First-principles data

| crystal | symmetry | method | remark | result | experiment |
|---|---|---|---|---|---|
| orthorhombic CsS(101)/orthorhombic Sr₂In₂O₅(100) junction | - | r2SCAN+rVV10 | - | shortest distance across the interface 2.36 Å | - |
| bismuth oxychloride/gallium telluride vdW heterojunction | - | r2SCAN+rVV10 | - | E_b 11.3 meV/Å²; interfacial distance 3.58 Å; interface dipole Δ -0.0268 eV | - |
| monoclinic titanium trisulfide (001) covered by orthorhombic AlGaN₂(100) [wurtzite (11-20)] | - | r2SCAN+rVV10 with HSE06 band edges | - | valence band offset (AlGaN₂ relative to TiS₃) -0.374 eV; conduction band offset (AlGaN₂ relative to TiS₃) 2.93 eV | - |
| hafnium disulfide/hafnium diselenide vdW heterojunction | - | HSE06 with r2SCAN's spin-orbit shift | - | calculated E_g(HfSe₂) 1.13 eV; calculated E_g(HfS₂) 2.01 eV | - |
| Y4HfN5 | I4 | r²SCAN | - | net magnetization 0.00 Bohr magnetons per atom | - |
| rhombohedral zinc metagermanate (0001) covered by orthorhombic dicalcium silicide (100) | - | r2SCAN+rVV10 with HSE06 band edges | - | valence band offset (Ca₂Si relative to ZnGeO₃) 4.14 eV; conduction band offset (Ca₂Si relative to ZnGeO₃) 0.357 eV | - |
| osmium(0001)/zinc oxide (10−10) (wurtzite structure) interface | - | r2SCAN+rVV10 | - | film–substrate separation 2.20 Å | - |
| hexagonal Ta₂AlC(0001) deposited on cubic cadmium telluride (110) | - | r2SCAN+rVV10 with HSE06 band edges | this method failed a lab check: a barrier's change between two metals on one substrate | n-type SBH -0.150 eV; p-type SBH 1.44 eV | - |
| tetragonal hafnium dihydride (101) deposited on cubic germanium telluride (100) | - | r2SCAN+rVV10 with HSE06 band edges | this method failed a lab check: a barrier's change between two metals on one substrate | n-type SBH 0.263 eV; p-type SBH 0.0181 eV | - |
| monoclinic hafnium oxide (10-1)/rhombohedral sodium bifluoride (01-12) junction | - | r2SCAN+rVV10 | - | work of separation 1.19 J/m2; shortest distance across the interface 2.22 Å; interface dipole Δ 1.24 eV | - |
| CoSn deposited on zirconia | - | r2SCAN with HSE06 band edges | a learned potential made the glass; doubtful | p-type SBH 3.61 eV | - |
| hexagonal tantalum disulfide (0001)/cubic barium stannate (100) junction | - | r2SCAN+rVV10 | this method failed a lab check: work of separation | work of separation 0.570 J/m2 | - |
| cubic silver(110) deposited on cubic zinc selenide (110) | - | r2SCAN+rVV10 with HSE06 band edges | this method failed a lab check: a barrier's change between two metals on one substrate | n-type SBH 1.03 eV; p-type SBH 1.31 eV | Ag on ZnSe: Schottky barrier for electrons = 1.21 eV (300 K) |
| cadmium(0001)/zinc oxide (10−10) (wurtzite structure) interface | - | r2SCAN+rVV10 with HSE06 band edges | - | n-type SBH 0.0837 eV | - |
| P63/mmc Al5C3N(0001) on Fd-3m Ge(110), fit 3 | - | r2SCAN+rVV10 | - | work of separation 0.523 J/m2; shortest distance across the interface 2.24 Å; interface dipole Δ -1.13 eV | - |
| R-3m RbSmSe2(10-14) on P63/mmc MoTe2(0001) | - | r2SCAN+rVV10 | - | work of separation 0.320 J/m2; shortest distance across the interface 3.71 Å; interface dipole Δ -0.267 eV | - |
| tetragonal manganese(II) fluoride (100) covered by orthorhombic Ca₃SiO(001) | - | r2SCAN+rVV10 with HSE06 band edges | - | valence band offset (Ca₃SiO relative to MnF₂) 3.13 eV; conduction band offset (Ca₃SiO relative to MnF₂) -1.13 eV | - |
| rhodium(100) contact to 1L-WS₂ | - | r2SCAN+rVV10 with HSE06 band edges | this method failed a lab check: a barrier's change between two contacts, against spectra | n-type SBH 0.969 eV; p-type SBH 1.10 eV | - |
| cubic titanium carbide (100)/monoclinic Cu₆Sn₅(110) junction | - | r2SCAN+rVV10 | - | work of separation 1.86 J/m2; shortest distance across the interface 1.92 Å; Φ(TiC) − Φ(Cu₆Sn₅) 0.0907 eV | - |
| tetragonal diiron boride (001)/cubic protactinium nitride (100) junction | - | r2SCAN+rVV10 | - | work of separation 5.06 J/m2; shortest distance across the interface 1.52 Å; Φ(Fe₂B) − Φ(PaN) 2.65 eV | - |
| cubic HoNiSb(110)/tetragonal zirconia(100) junction | - | r2SCAN+rVV10 | - | work of separation 1.52 J/m2; shortest distance across the interface 1.94 Å; interface dipole Δ 0.855 eV | - |
| Ni(001) on ZrO2(101) (tetragonal zirconia structure) | - | r2SCAN+rVV10 | this method failed a lab check: a work of adhesion's change between two substrates | work of separation 1.68 J/m2; metal–substrate work of adhesion W_a (not exceeding 2σ_metal) 1.68 J/m2; θ_c 115 degrees | Ni on ZrO2: work of adhesion = 0.9 J/m² (liquid metal) |
| trigonal discandium carbide (0001)/cubic calcium oxide (100) junction | - | r2SCAN+rVV10 | this method failed a lab check: work of separation | work of separation 0.425 J/m2 | - |
| cubic aluminum(100) deposited on tetragonal Cu₂ZnSiTe₄(001) | - | r2SCAN+rVV10 with HSE06 band edges | this method failed a lab check: a barrier's change between two metals on one substrate | n-type SBH 0.487 eV; p-type SBH 0.392 eV | - |
| junction between Sr₀.₅Pb₀.₅Hf₀.₅Sn₀.₅O₃ and LaAl₀.₂₅Lu₀.₇₅O₃, strained to Sr₀.₅Pb₀.₅Hf₀.₅Sn₀.₅O₃ (001) | - | a dielectric-dependent hybrid + SOC | this method failed a lab check: barrier for electrons | conduction band offset (LaAl₀.₂₅Lu₀.₇₅O₃ relative to Sr₀.₅Pb₀.₅Hf₀.₅Sn₀.₅O₃) 1.86 eV | - |
| Td-WTe₂ contact to 1L-GaS | - | r2SCAN+rVV10 with HSE06 band edges | this method failed a lab check: a barrier's change between two contacts, against spectra | n-type SBH 1.17 eV; p-type SBH 2.10 eV | - |
| hexagonal lutetium(0001)/hexagonal terbium(0001) junction | - | r2SCAN+rVV10 | - | work of separation 2.39 J/m2; shortest distance across the interface 3.17 Å; Φ(Lu) − Φ(Tb) 0.245 eV | - |
| orthorhombic Pd₃Te₂(010)/cubic boron phosphide (110) junction | - | r2SCAN+rVV10 | - | shortest distance across the interface 2.17 Å; interface dipole Δ -0.836 eV | - |
| cubic iron monosilicide (110) covered by cubic gallium antimonide (110) | - | r2SCAN+rVV10 with HSE06 band edges | - | valence band offset (GaSb relative to FeSi) 0.323 eV; conduction band offset (GaSb relative to FeSi) -0.519 eV | - |
| Im-3m Li(110) on I-42d CuGaTe2(110) | - | r2SCAN+rVV10 with HSE06 band edges | this method failed a lab check: a barrier's change between two metals on one substrate | n-type SBH 0.346 eV; p-type SBH 0.853 eV | - |
| R-3m Ge4As2Te7(0001) on Pm-3m K3OI(100) | - | r2SCAN+rVV10 | - | work of separation 0.643 J/m2; shortest distance across the interface 2.09 Å; interface dipole Δ 2.13 eV | - |
| hexagonal pentatitanium trisilicide (10-10)/orthorhombic zinc orthostannate (100) [spinel (110)] junction | - | r2SCAN+rVV10 | - | shortest distance across the interface 1.89 Å; interface dipole Δ -0.371 eV | - |